DFT results

Crystal  System  Method  Remark  E_seg relative to a substitutional site in bulk Ru (negative if bound) [eV]
Sn impurity at the Σ7 (21-30)[0001] symmetric tilt grain boundary in hexagonal close-packed Ru  Ru-site substitution, d = 0.8 Å from the GB plane, GB area per solute 0.61 nm²  r2SCAN  this method missed its lab check  -0.70